Calculated properties

non-SCC DFTB (tight binding) predicts that w-boron nitride (P6_3mc) ([11-20] axis strained uniaxially by -1.5%) has an energy relative to the unstrained cell of 3.176 meV/atom and a uniaxial stress, positive in tension of -10.93 GPa.

PET-MAD-S 1.6+D3(BJ) (machine-learned potential) gives Mo2S3Se (P3m1) ([0001] axis strained uniaxially by -2%) an energy relative to the unstrained cell of 1.377 meV/atom and a uniaxial stress, positive in tension of -1.229 GPa.

non-SCC DFTB (tight binding) predicts that alpha-quartz silicon(IV) oxide (+2% (0001) biaxial strain, out-of-plane dimension fixed) has an energy relative to the unstrained cell of 2.231 meV/atom and a mean in-plane stress, positive in tension of 1.403 GPa.

MACE-MPA-0 (machine-learned potential) gives Ta3NbO10 (Pm) ([010] axis strained uniaxially by -0.5%) (remark: doubtful) an energy relative to the unstrained cell of 0.705 meV/atom and a uniaxial stress, positive in tension of -3.163 GPa.

GGA-PBE predicts that WZ indium monophosphide ([1-100] axis strained uniaxially by +1.6%) has an energy relative to the unstrained cell of 1.734 meV/atom and a uniaxial stress, positive in tension of 1.363 GPa.

r²SCAN gives ScCu2InO4 (P-3m1) (+2% (0001) biaxial strain, out-of-plane dimension fixed) an energy relative to the unstrained cell of 8.934 meV/atom and a mean in-plane stress, positive in tension of 5.206 GPa.

SevenNet-0 (machine-learned potential) gives Tb3Al (Pm-3m) ([111] axis strained uniaxially by -1%) an energy relative to the unstrained cell of 0.307 meV/atom and a uniaxial stress, positive in tension of -0.365 GPa.

AM05 predicts that indium gallium zinc oxide (InGaZnO4) (R3m) ([11-20] axis strained uniaxially by -1%) has an energy relative to the unstrained cell of 0.533 meV/atom and a uniaxial stress, positive in tension of -1.438 GPa.

PET-OMAD-S (machine-learned potential) predicts that rock-salt TlBr (Fm-3m) (-1.2% uniaxial strain along [001]) has an energy relative to the unstrained cell of 0.770 meV/atom and a uniaxial stress, positive in tension of -0.608 GPa.

PET-MAD-S 1.6 (machine-learned potential) gives niobium monophosphide (NbP) (I4_1md) ((100)-plane biaxial strain: -0.75%) an energy relative to the unstrained cell of 1.588 meV/atom and a mean in-plane stress, positive in tension of -2.157 GPa.

PET-OMAD-S+D3(BJ) (machine-learned potential) predicts that In3GaSe3S (P3m1) ((0001)-plane biaxial strain: -0.5%) has an energy relative to the unstrained cell of 0.373 meV/atom and a mean in-plane stress, positive in tension of -0.476 GPa.

SevenNet-0 (machine-learned potential) predicts that Sn3Si2 (Cm) ((001)-plane biaxial strain: -1%) has an energy relative to the unstrained cell of 1.136 meV/atom and a mean in-plane stress, positive in tension of -0.622 GPa.

MACE-MPA-0 (machine-learned potential) predicts that Ag3Cu3Sn2 (Pmm2) ((001)-plane biaxial strain: -1%) has an energy relative to the unstrained cell of 0.898 meV/atom and a mean in-plane stress, positive in tension of -0.837 GPa.

PET-MAD-S 1.6+D3(BJ) (machine-learned potential) gives Sn3S5Se (P3m1) (+1.5% (0001) biaxial strain, out-of-plane dimension fixed) an energy relative to the unstrained cell of 5.410 meV/atom and a mean in-plane stress, positive in tension of 2.396 GPa.

DFT-LDA predicts that GeSi3 (R3m) ((0001)-plane biaxial strain: +0.75%) has an energy relative to the unstrained cell of 1.516 meV/atom and a mean in-plane stress, positive in tension of 1.595 GPa.

GGA-PBE gives TaNb3W4Mo4 (Cm) ([100] axis strained uniaxially by +3%) an energy relative to the unstrained cell of 11.14 meV/atom and a uniaxial stress, positive in tension of 6.800 GPa.

PBE+D3(BJ) gives BiSbS3 (R3m) (uniaxial ε_[1-100] = +3%, ε_⊥ = 0) an energy relative to the unstrained cell of 6.013 meV/atom and a uniaxial stress, positive in tension of 2.722 GPa.

DFT-LDA predicts that A7 elemental antimony (+2% (0001) biaxial strain, out-of-plane dimension fixed) has an energy relative to the unstrained cell of 9.069 meV/atom and a mean in-plane stress, positive in tension of 2.436 GPa.

EAM (force field) gives FePtNi2 (Pmma) ([100] axis strained uniaxially by -2.4%) an energy relative to the unstrained cell of 3.387 meV/atom and a uniaxial stress, positive in tension of -4.079 GPa.

MACE-MPA-0 (machine-learned potential) predicts that Sr2ZrRuO6 (P4/mbm) (+1% uniaxial strain along [110]) has an energy relative to the unstrained cell of 0.774 meV/atom and a uniaxial stress, positive in tension of 1.824 GPa.

PET-OMat-S (machine-learned potential) gives GaAl3B2As6 (Cm) ((001)-plane biaxial strain: -1%) an energy relative to the unstrained cell of 1.942 meV/atom and a mean in-plane stress, positive in tension of -1.597 GPa.

rigid-ion Morse (force field) gives zircon-type ZrSiO4 (+1.5% (100) biaxial strain, out-of-plane dimension fixed) an energy relative to the unstrained cell of 9.140 meV/atom and a mean in-plane stress, positive in tension of 8.555 GPa.

GGA-PBEsol gives Pd3IrPt2Ge3 (Pm) ((010)-plane biaxial strain: +1.5%) (remark: doubtful) an energy relative to the unstrained cell of 2.715 meV/atom.

GGA-PBEsol predicts that Sn2Ge2SSe3 (R-3m) ((0001)-plane biaxial strain: +0.8%) has an energy relative to the unstrained cell of 0.759 meV/atom and a mean in-plane stress, positive in tension of 0.726 GPa.